Simulation summary

crystal  system  theory  r(Mo–H) for the bond being broken [Å]  Mayer bond order (MBO) of the Mo–H bond being broken  r(H–N) for the bond being broken [Å]  Mayer bond order (MBO) of the H–N bond being broken  Mo-N distance (forming bond) [Å]  Mayer bond order of the incipient Mo···N bond
transition state of the gas-phase protolysis MoH2Cp2 + HN(CH3)2 → MoH(N(CH3)2)Cp2 + H2  singlet path  ωB97X-D3(BJ)  2.52  0.70  1.07  0.78  2.25  0.41